K2GeF6 (potassium germanium fluoride) (P-3m1, trigonal), (0001)-oriented surface, top layer K, then 3 F, from the bulk band edges | DFT (r2SCAN) | ionization potential 8.4 eV
lisiguangite (BiCuPtS3), vacancy on the sulfur sublattice, site 4a at 0.24 0.13 0.91 | DD-RSH-CAM | transition level above valence band (+2/0) 0.23 eV | transition level below conduction band (+2/0) 1.11 eV
ZB gallium monoarsenide, oxygen incorporated on the arsenic sublattice next to a vacancy on the gallium sublattice | hybrid DFT (HSE06) (remark: shallow levels aren't counted) | highest stable charge 0 e | lowest stable charge -2 e
KCu2(SO4)2(OH)2 (C2/m, monoclinic), (001)-oriented surface, top layer a half layer of KO2, then S, from the bulk band edges | DFT (r2SCAN) | electron affinity 6.0 eV
MgBeO2 (Pna21), interstitial Be, in the growth that favours it most | r2SCAN with HSE06 band edges (remark: further charges may be stable) | formation energy with Fermi level at valence band top (charge +2) -5.81 eV | formation energy with Fermi level at valence band top (charge +1) -0.40 eV | formation energy with Fermi level at valence band top (charge 0) 5.25 eV
YAuIn (P-62m, hexagonal), (10-10)-oriented surface, top layer a half layer of YAuIn, then In | DFT (r2SCAN) | tensile surface stress averaged over directions 1.1 N/m
Ba2Ru3O9 (I23, cubic), (111)-oriented surface, top layer 3 O, then Ru3O6 | DFT (r2SCAN) | work function 4.8 eV
KBePO4 (potassium beryllium phosphate) (Pna21, orthorhombic), gallium incorporated on the beryllium sublattice, in the growth that favours it most | r2SCAN with HSE06 band edges | formation energy with Fermi level at valence band top (charge +1) -2.98 eV | formation energy with Fermi level at valence band top (charge 0) 1.98 eV | formation energy with Fermi level at valence band top (charge -1) 6.46 eV
Sn3GeTe4 (P4/mmm, tetragonal), (001)-oriented surface, top layer a half layer of SnTe, then SnTe and GeTe | r2SCAN+rVV10 | tensile surface stress averaged over directions 0.6 N/m
LaPdIn2 (Cmcm, orthorhombic), In and Pd on each other's sites, charge: 0 | DFT (r2SCAN) | energy to exchange two nearby atoms 0.59 eV
Cd3SeS2 (Fdd2, orthorhombic), nitrogen incorporated on the sulfur sublattice, site 8a at 0 0 0.63 | hybrid DFT (HSE06) | transition level above valence band (+3/+2) 0.04 eV | transition level below conduction band (+3/+2) 1.86 eV | transition level above valence band (0/-1) 0.46 eV | transition level below conduction band (0/-1) 1.44 eV
InGeTe3 (P-31m, trigonal), (10-13)-oriented surface, top layer Te, then Te, a half layer of Ge, Te, In, Te and Te | r2SCAN+rVV10 | tensile surface stress averaged over directions 0.2 N/m
SiP2S6 (R3) | r2SCAN+rVV10 | layer thickness between outermost nuclei 3.09 Å | layer strain when freed 0.2 % | layer spacing in the crystal 6.32 Å | shortest contact between layers 3.71 Å
Ca8Al3 (P-1), neutral Al vacancy, site 1h at 0.5 0.5 0.5, Al-rich | DFT (r2SCAN) | unrelaxed formation energy 1.43 eV | change of net moment -1 μB
YSc2Mg6 (P6/mmm, hexagonal), (0001)-oriented surface, top layer 6 Mg, then YSc2 | DFT (r2SCAN) | work function 3.8 eV
Hf2Ga (I4/mcm, tetragonal), dilute Pt solute | DFT (r2SCAN) (remark: it replaces Ga) | heat of solution at saturation 0.42 eV | change of volume 0.0 Å³ per solute atom